Calculated properties

When hexagonal LaAu2Ga3 in P6/mmm is calculated with r²SCAN, the mean net atomic charge of La from Bader analysis is 1.58 e, the mean net atomic charge of Au from Bader analysis is -0.92 e and the mean net atomic charge of Ga from Bader analysis is 0.09 e.

We ran r²SCAN+rVV10 on triclinic C4H12N2O8P2Zn2 in P-1 and found that its mean net atomic charge of N from Bader analysis is -1.14 e, its mean net atomic charge of H from Bader analysis is 0.23 e, its mean net atomic charge of Zn from Bader analysis is 1.39 e, its mean net atomic charge of C from Bader analysis is 0.28 e, its mean net atomic charge of P from Bader analysis is 3.87 e and its mean net atomic charge of O from Bader analysis is -1.52 e.

We ran r²SCAN on cubic Cu13MoSi3S16 in P-43n and found that its mean net atomic charge of Cu from Bader analysis is 0.57 e, its mean net atomic charge of Mo from Bader analysis is 1.30 e, its mean net atomic charge of Si from Bader analysis is 2.62 e and its mean net atomic charge of S from Bader analysis is -1.03 e.

When Mg5SnCl12 in C2/m is calculated with r²SCAN+rVV10, the mean net atomic charge of Mg from Bader analysis is 1.74 e, the mean net atomic charge of Sn from Bader analysis is 1.32 e and the mean net atomic charge of Cl from Bader analysis is -0.83 e.

When orthorhombic Sc3Te in Cmcm is calculated with r²SCAN, the mean net atomic charge of Sc from Bader analysis is 0.70 e and the mean net atomic charge of Te from Bader analysis is -2.10 e.

We ran r²SCAN+rVV10 on trigonal Y3AsTe2 in P-3m1 and found that its mean net atomic charge of Y from Bader analysis is 1.69 e, its mean net atomic charge of As from Bader analysis is -2.03 e and its mean net atomic charge of Te from Bader analysis is -1.53 e.

We ran r²SCAN on tetragonal RaCaGe in P4/nmm and found that its mean net atomic charge of Ra from Bader analysis is 1.14 e, its mean net atomic charge of Ca from Bader analysis is 1.29 e and its mean net atomic charge of Ge from Bader analysis is -2.43 e.

When In(O2)F4 in C2/m is calculated with r²SCAN+rVV10, the mean net atomic charge of In from Bader analysis is 2.23 e, the mean net atomic charge of O from Bader analysis is 0.27 e and the mean net atomic charge of F from Bader analysis is -0.69 e.

When tetragonal La2PdAu3Ge4 in P4mm is calculated with r²SCAN, the mean net atomic charge of La from Bader analysis is 1.64 e, the mean net atomic charge of Pd from Bader analysis is -0.83 e, the mean net atomic charge of Au from Bader analysis is -0.84 e and the mean net atomic charge of Ge from Bader analysis is 0.02 e.

When triclinic C16H11Cl2NOS in P-1 is calculated with r²SCAN+rVV10, the mean net atomic charge of C from Bader analysis is 0.10 e, the mean net atomic charge of H from Bader analysis is 0.11 e, the mean net atomic charge of O from Bader analysis is -1.23 e, the mean net atomic charge of N from Bader analysis is -1.34 e, the mean net atomic charge of S from Bader analysis is 0.17 e and the mean net atomic charge of Cl from Bader analysis is -0.24 e.

We ran r²SCAN+rVV10 on trigonal Cu3P2Se8 in P-3m1 and found that its mean net atomic charge of Cu from Bader analysis is 0.60 e, its mean net atomic charge of P from Bader analysis is 0.56 e and its mean net atomic charge of Se from Bader analysis is -0.36 e.

We ran r²SCAN on monoclinic Nb2V4Mo3 in C2/m and found that its mean net atomic charge of Nb from Bader analysis is 0.25 e, its mean net atomic charge of V from Bader analysis is 0.45 e and its mean net atomic charge of Mo from Bader analysis is -0.76 e.

When rhombohedral CaMgAsI in R-3m is calculated with r²SCAN+rVV10, the mean net atomic charge of Ca from Bader analysis is 1.48 e, the mean net atomic charge of Mg from Bader analysis is 1.59 e, the mean net atomic charge of As from Bader analysis is -2.32 e and the mean net atomic charge of I from Bader analysis is -0.76 e.

When orthorhombic Mg8RuAu2 in Immm is calculated with r²SCAN, the mean net atomic charge of Mg from Bader analysis is 1.47 e, the mean net atomic charge of Ru from Bader analysis is -4.96 e and the mean net atomic charge of Au from Bader analysis is -3.40 e.

We ran r²SCAN on tetragonal Ag2ZrSn in P4/mmm and found that its mean net atomic charge of Ag from Bader analysis is -0.43 e, its mean net atomic charge of Zr from Bader analysis is 1.42 e and its mean net atomic charge of Sn from Bader analysis is -0.55 e.

We ran r²SCAN on ZrPdZn2 in Cmcm and found that its mean net atomic charge of Zr from Bader analysis is 1.56 e, its mean net atomic charge of Pd from Bader analysis is -1.20 e and its mean net atomic charge of Zn from Bader analysis is -0.18 e.

When Cs3RbK2I6 in C2/m is calculated with r²SCAN+rVV10, the mean net atomic charge of Cs from Bader analysis is 0.81 e, the mean net atomic charge of Rb from Bader analysis is 0.82 e, the mean net atomic charge of K from Bader analysis is 0.84 e and the mean net atomic charge of I from Bader analysis is -0.82 e.

We ran r²SCAN on tetragonal YRhSi in P4/nmm and found that its mean net atomic charge of Y from Bader analysis is 1.55 e, its mean net atomic charge of Rh from Bader analysis is -1.03 e and its mean net atomic charge of Si from Bader analysis is -0.52 e.

We ran r²SCAN+U+rVV10 on rhombohedral Ca3MnCl8 in R-3m and found that its mean net atomic charge of Ca from Bader analysis is 1.59 e, its mean net atomic charge of Mn from Bader analysis is 1.46 e and its mean net atomic charge of Cl from Bader analysis is -0.78 e.

We ran r²SCAN on BaSrZn2Ga2 in P-3m1 and found that its mean net atomic charge of Ba from Bader analysis is 1.20 e, its mean net atomic charge of Sr from Bader analysis is 1.37 e, its mean net atomic charge of Zn from Bader analysis is -0.46 e and its mean net atomic charge of Ga from Bader analysis is -0.83 e.

We ran r²SCAN on tetragonal WMo2Cr in P4mm and found that its mean net atomic charge of W from Bader analysis is -0.19 e, its mean net atomic charge of Mo from Bader analysis is -0.02 e and its mean net atomic charge of Cr from Bader analysis is 0.24 e.

When monoclinic Na2PbCeSe4 in P2/m is calculated with r²SCAN+rVV10, the mean net atomic charge of Na from Bader analysis is 0.86 e, the mean net atomic charge of Pb from Bader analysis is 0.95 e, the mean net atomic charge of Ce from Bader analysis is 1.85 e and the mean net atomic charge of Se from Bader analysis is -1.13 e.

When rhombohedral K3U4O12 in R-3m is calculated with r²SCAN+U, the mean net atomic charge of K from Bader analysis is 0.85 e, the mean net atomic charge of U from Bader analysis is 2.91 e and the mean net atomic charge of O from Bader analysis is -1.18 e.

When BaSrPbBr6 in P-31c is calculated with r²SCAN+rVV10, the mean net atomic charge of Ba from Bader analysis is 1.59 e, the mean net atomic charge of Sr from Bader analysis is 1.59 e, the mean net atomic charge of Pb from Bader analysis is 1.22 e and the mean net atomic charge of Br from Bader analysis is -0.73 e.

We ran r²SCAN on monoclinic silver tellurate (Ag2TeO4) in C2/c and found that its mean net atomic charge of Ag from Bader analysis is 0.68 e, its mean net atomic charge of Te from Bader analysis is 3.37 e and its mean net atomic charge of O from Bader analysis is -1.18 e.

When tetragonal Sc2Rh5AlB2 in P4/mbm is calculated with r²SCAN, the mean net atomic charge of Sc from Bader analysis is 1.64 e, the mean net atomic charge of Rh from Bader analysis is -0.98 e, the mean net atomic charge of Al from Bader analysis is 1.83 e and the mean net atomic charge of B from Bader analysis is -0.11 e.

When monoclinic Y2Mg3Pt4 in P2_1/c is calculated with r²SCAN, the mean net atomic charge of Y from Bader analysis is 1.78 e, the mean net atomic charge of Mg from Bader analysis is 1.59 e and the mean net atomic charge of Pt from Bader analysis is -2.08 e.

We ran r²SCAN+rVV10 on trigonal silver dicyanamide (AgC2N3) in P3_121 and found that its mean net atomic charge of Ag from Bader analysis is 0.67 e, its mean net atomic charge of C from Bader analysis is 1.84 e and its mean net atomic charge of N from Bader analysis is -1.45 e.

We ran r²SCAN+U on tetragonal Ag2Co2F7 in I4_1/amd and found that its mean net atomic charge of Ag from Bader analysis is 0.94 e, its mean net atomic charge of Co from Bader analysis is 1.70 e and its mean net atomic charge of F from Bader analysis is -0.75 e.

We ran r²SCAN+rVV10 on C12H14Cl2I4N2Pb in P21/c and found that its mean net atomic charge of N from Bader analysis is -1.16 e, its mean net atomic charge of H from Bader analysis is 0.26 e, its mean net atomic charge of Pb from Bader analysis is 1.01 e, its mean net atomic charge of C from Bader analysis is 0.06 e, its mean net atomic charge of I from Bader analysis is -0.61 e and its mean net atomic charge of Cl from Bader analysis is -0.25 e.

When KMgHgCl5 in C2/c is calculated with r²SCAN+rVV10, the mean net atomic charge of K from Bader analysis is 0.88 e, the mean net atomic charge of Mg from Bader analysis is 1.74 e, the mean net atomic charge of Hg from Bader analysis is 0.90 e and the mean net atomic charge of Cl from Bader analysis is -0.70 e.

When orthorhombic C7H5CuN3O2 in Pnma is calculated with r²SCAN+rVV10, the mean net atomic charge of Cu from Bader analysis is 1.17 e, the mean net atomic charge of C from Bader analysis is 0.21 e, the mean net atomic charge of O from Bader analysis is -1.23 e, the mean net atomic charge of N from Bader analysis is -0.19 e and the mean net atomic charge of H from Bader analysis is 0.08 e.